{"formula": "Al2GaInN4", "sg": "#8", "xc": "HSE06+BSE", "index of refraction n at a wavelength of 589 nm accounting for electron-hole attraction": 2.405}
{"formula": "4H-carborundum", "case": "+1% biaxial strain in the (10-10) plane", "xc": "HSE06+BSE", "index of refraction n at a wavelength of 589 nm accounting for electron-hole attraction": 2.707, "measured": "unstrained SiC (4H, P63mc): refractive index 2.7"}
{"formula": "α-tellurium(IV) oxide", "case": "-3% biaxial strain in the (110) plane", "xc": "HSE06+BSE", "index of refraction n at a wavelength of 589 nm accounting for electron-hole attraction": 2.589, "measured": "unstrained TeO2 (P41212): refractive index 2.35"}
{"formula": "NaCsBr2", "sg": "#166", "case": "at 3 GPa", "xc": "HSE06+BSE", "index of refraction n at a wavelength of 589 nm accounting for electron-hole attraction": 1.928}